an extra hydrogen atom in an interstitial position near the boundary between HfO2 (amorphous) and WS2 (monolayer) (0.4 Å into the monolayer WS2 from interface 2, bonded to 1 O at charge +1, bonded to 1 Hf at charge -1) was studied in TASK (remark: one site in one model; a metastable level in HSE06; the same calculation in HSE06 missed its lab check), where its ε(0/-1) − E_VBM (monolayer WS2) equals 0.87 eV.